r2SCAN+U run on K2FeP2O7 in P-421m, #113 finished: rms displacement at 298 K (O, c) = 0.118 Å, rms displacement at 298 K (O, perpendicular to c) = 0.129 Å
r2SCAN run on alpha-RbN3 finished: rms displacement at 298 K (Rb, c) = 0.146 Å, rms displacement at 298 K (Rb, perpendicular to c) = 0.157 Å, rms displacement at 298 K (N, c) = 0.194 Å, rms displacement at 298 K (N, perpendicular to c) = 0.153 Å
r2SCAN+rVV10 run on CrO2F2 in P21/c, #14 finished: rms displacement at 298 K (Cr, a) = 0.121 Å, rms displacement at 298 K (Cr, b) = 0.122 Å, rms displacement at 298 K (Cr, c) = 0.104 Å, rms displacement at 298 K (O, a) = 0.153 Å, rms displacement at 298 K (O, b) = 0.151 Å, rms displacement at 298 K (O, c) = 0.154 Å
r2SCAN run on CaLa2RhO6 in P21/c, #14 finished: rms displacement at 298 K (Ca, a) = 0.070 Å, rms displacement at 298 K (Ca, b) = 0.072 Å, rms displacement at 298 K (Ca, c) = 0.073 Å, rms displacement at 298 K (La, a) = 0.077 Å, rms displacement at 298 K (La, b) = 0.074 Å, rms displacement at 298 K (La, c) = 0.080 Å
r2SCAN+U run on GaCrV2O6 in R3, #146 finished: rms displacement at 298 K (O, c) = 0.074 Å, rms displacement at 298 K (O, perpendicular to c) = 0.067 Å
r2SCAN+rVV10 run on RbMgScCl6 in P-31c, #163 finished: rms displacement at 298 K (Rb, c) = 0.144 Å, rms displacement at 298 K (Rb, perpendicular to c) = 0.187 Å, rms displacement at 298 K (Mg, c) = 0.192 Å, rms displacement at 298 K (Mg, perpendicular to c) = 0.140 Å, rms displacement at 298 K (Sc, c) = 0.188 Å, rms displacement at 298 K (Sc, perpendicular to c) = 0.132 Å
r2SCAN run on Sr6CdSn(BO3)6 in R-3 finished: rms displacement at 298 K (Sr, c) = 0.086 Å, rms displacement at 298 K (Sr, perpendicular to c) = 0.091 Å, rms displacement at 298 K (Cd, c) = 0.078 Å, rms displacement at 298 K (Cd, perpendicular to c) = 0.086 Å, rms displacement at 298 K (Sn, c) = 0.062 Å, rms displacement at 298 K (Sn, perpendicular to c) = 0.067 Å
r2SCAN+rVV10 run on AgSe3I in Pmna, #53 finished: rms displacement at 298 K (Ag, a) = 0.167 Å, rms displacement at 298 K (Ag, b) = 0.209 Å, rms displacement at 298 K (Ag, c) = 0.190 Å, rms displacement at 298 K (Se, a) = 0.137 Å, rms displacement at 298 K (Se, b) = 0.168 Å, rms displacement at 298 K (Se, c) = 0.141 Å
r2SCAN run on BiInTa2O8 in P-1, #2 finished: rms displacement at 298 K (Ta, a) = 0.058 Å, rms displacement at 298 K (Ta, b) = 0.061 Å, rms displacement at 298 K (Ta, c) = 0.059 Å, rms displacement at 298 K (O, a) = 0.080 Å, rms displacement at 298 K (O, b) = 0.082 Å, rms displacement at 298 K (O, c) = 0.084 Å
r2SCAN run on CaTaAsO6 in P-31c finished: rms displacement at 298 K (Ca, c) = 0.076 Å, rms displacement at 298 K (Ca, perpendicular to c) = 0.094 Å, rms displacement at 298 K (Ta, c) = 0.103 Å, rms displacement at 298 K (Ta, perpendicular to c) = 0.062 Å, rms displacement at 298 K (As, c) = 0.075 Å, rms displacement at 298 K (As, perpendicular to c) = 0.063 Å
r2SCAN run on MgP2 in P43212, #96 finished: rms displacement at 298 K (Mg, c) = 0.109 Å, rms displacement at 298 K (Mg, perpendicular to c) = 0.111 Å, rms displacement at 298 K (P, c) = 0.104 Å, rms displacement at 298 K (P, perpendicular to c) = 0.101 Å
r2SCAN+rVV10 run on RbFeS2 in C2/c, #15 finished: rms displacement at 298 K (Rb, a) = 0.149 Å, rms displacement at 298 K (Rb, b) = 0.152 Å, rms displacement at 298 K (Rb, c) = 0.151 Å, rms displacement at 298 K (Fe, a) = 0.118 Å, rms displacement at 298 K (Fe, b) = 0.129 Å, rms displacement at 298 K (Fe, c) = 0.096 Å
r2SCAN+rVV10 run on WMoSe3S in P-6m2 finished: rms displacement at 298 K (S, c) = 0.071 Å, rms displacement at 298 K (S, perpendicular to c) = 0.074 Å
r2SCAN run on CaAgP in Pnma, #62 finished: rms displacement at 298 K (P, a) = 0.088 Å, rms displacement at 298 K (P, b) = 0.082 Å, rms displacement at 298 K (P, c) = 0.086 Å
r2SCAN+U run on Na2NiO2 in Cmc21, #36 finished: rms displacement at 298 K (Na, a) = 0.106 Å, rms displacement at 298 K (Na, b) = 0.103 Å, rms displacement at 298 K (Na, c) = 0.107 Å, rms displacement at 298 K (Ni, a) = 0.069 Å, rms displacement at 298 K (Ni, b) = 0.074 Å, rms displacement at 298 K (Ni, c) = 0.080 Å
r2SCAN run on BiGaCr2S6 in P21/m, #11 finished: rms displacement at 298 K (Cr, a) = 0.087 Å, rms displacement at 298 K (Cr, b) = 0.074 Å, rms displacement at 298 K (Cr, c) = 0.081 Å, rms displacement at 298 K (S, a) = 0.097 Å, rms displacement at 298 K (S, b) = 0.084 Å, rms displacement at 298 K (S, c) = 0.093 Å
r2SCAN run on ZrNiAl-type HfRuP finished: rms displacement at 298 K (Hf, c) = 0.065 Å, rms displacement at 298 K (Hf, perpendicular to c) = 0.063 Å, rms displacement at 298 K (Ru, c) = 0.100 Å, rms displacement at 298 K (Ru, perpendicular to c) = 0.059 Å, rms displacement at 298 K (P, c) = 0.063 Å, rms displacement at 298 K (P, perpendicular to c) = 0.069 Å
r2SCAN+rVV10 run on Hg2WO4 in C2/c, #15 finished: rms displacement at 298 K (O, a) = 0.118 Å, rms displacement at 298 K (O, b) = 0.110 Å, rms displacement at 298 K (O, c) = 0.119 Å
r2SCAN run on Sr3YRhO6 in R-3c, #167 finished: rms displacement at 298 K (O, c) = 0.074 Å, rms displacement at 298 K (O, perpendicular to c) = 0.085 Å
r2SCAN run on Pb2As2O5 in P21/c, #14 finished: rms displacement at 298 K (Pb, a) = 0.118 Å, rms displacement at 298 K (Pb, b) = 0.116 Å, rms displacement at 298 K (Pb, c) = 0.112 Å, rms displacement at 298 K (As, a) = 0.107 Å, rms displacement at 298 K (As, b) = 0.106 Å, rms displacement at 298 K (As, c) = 0.098 Å
r2SCAN+U run on CaNi2TeO6 in R3, #146 finished: rms displacement at 298 K (O, c) = 0.078 Å, rms displacement at 298 K (O, perpendicular to c) = 0.075 Å
r2SCAN run on Na2ReO3 in P63/mcm, #193 finished: rms displacement at 298 K (Na, c) = 0.106 Å, rms displacement at 298 K (Na, perpendicular to c) = 0.110 Å, rms displacement at 298 K (Re, c) = 0.069 Å, rms displacement at 298 K (Re, perpendicular to c) = 0.074 Å, rms displacement at 298 K (O, c) = 0.104 Å, rms displacement at 298 K (O, perpendicular to c) = 0.095 Å
r2SCAN+U run on LaCo3O6 in C2/m, #12 finished: rms displacement at 298 K (La, a) = 0.083 Å, rms displacement at 298 K (La, b) = 0.084 Å, rms displacement at 298 K (La, c) = 0.062 Å, rms displacement at 298 K (Co, a) = 0.049 Å, rms displacement at 298 K (Co, b) = 0.049 Å, rms displacement at 298 K (Co, c) = 0.061 Å
r2SCAN run on Ca6SeS5 in C2/m, #12 finished: rms displacement at 298 K (Ca, a) = 0.090 Å, rms displacement at 298 K (Ca, b) = 0.090 Å, rms displacement at 298 K (Ca, c) = 0.090 Å, rms displacement at 298 K (Se, a) = 0.085 Å, rms displacement at 298 K (Se, b) = 0.085 Å, rms displacement at 298 K (Se, c) = 0.085 Å